| Compound | Symmetry | Case | Functional | Remark | Result |
|---|---|---|---|---|---|
| zinc-blende aluminum phosphide | - | point defect Gd_Al | r2SCAN meta-GGA | - | QTAIM charge of the Gd atom with the defect in the 0 charge state 1.69 e |
| tantalum carbide | Fm3̄m | point defect Y_Ta | PBEsol on r²SCAN geometries | not checked against measurements | defect formation energy of dissolved Y, chemical potentials fixed by bulk Y and bulk Ta 0.69 eV |